DFT results

rev-vdW-DF2 gives the O3 adsorbate on Ru(10-15) (remark: some starts fell apart, so it may be short-lived) a ΔZPE_ads of -0.01 eV, a net QTAIM charge on the adsorbate of -0.83 e, a Δφ on adsorption at 1.35 nm² per adsorbate of 0.39 eV and a wavenumber of the stiffest harmonic adsorbate mode of 772 cm-1. rev-vdW-DF2 gives the MoOCl3 adsorbate on Mo(110) (remark: some starts fell apart, so it may be short-lived) a ΔZPE_ads of 0.01 eV, a net QTAIM charge on the adsorbate of -2.12 e, a Δφ on adsorption at 1.12 nm² per adsorbate of -0.34 eV and a wavenumber of the stiffest harmonic adsorbate mode of 448 cm-1. rev-vdW-DF2 predicts that a MoOCl surface species on tetragonal MoSi2(110) with Mo and Si in the outermost layer has a ΔZPE_ads of 0.05 eV, a net QTAIM charge on the adsorbate of -0.79 e, a Δφ on adsorption at 1.25 nm² per adsorbate of 0.12 eV and a wavenumber of the stiffest harmonic adsorbate mode of 726 cm-1. rev-vdW-DF2 gives the CH3C(O)CHO adsorbate on Cu(111) a ΔZPE_ads of 0.04 eV, a net QTAIM charge on the adsorbate of -0.88 e, a Δφ on adsorption at 0.9 nm² per adsorbate of -0.37 eV and a wavenumber of the stiffest harmonic adsorbate mode of 3027 cm-1. rev-vdW-DF2 predicts that the IrCl3 adsorbate on Ir(111) has a ΔZPE_ads of 0.04 eV, a net QTAIM charge on the adsorbate of -0.41 e, a Δφ on adsorption at 1.03 nm² per adsorbate of 0.32 eV and a wavenumber of the stiffest harmonic adsorbate mode of 347 cm-1. rev-vdW-DF2 gives the PF3 adsorbate on Rh(211) a ΔZPE_ads of 0.05 eV, a net QTAIM charge on the adsorbate of 0.04 e, a Δφ on adsorption at 1.07 nm² per adsorbate of 0.27 eV and a wavenumber of the stiffest harmonic adsorbate mode of 823 cm-1. rev-vdW-DF2 gives SiBr2 on the Si-terminated (110) surface of Mo3Si (remark: some starts fell apart, so it may be short-lived) a ΔZPE_ads of 0.04 eV, a net QTAIM charge on the adsorbate of -0.28 e, a Δφ on adsorption at 1.35 nm² per adsorbate of 0.19 eV and a wavenumber of the stiffest harmonic adsorbate mode of 449 cm-1.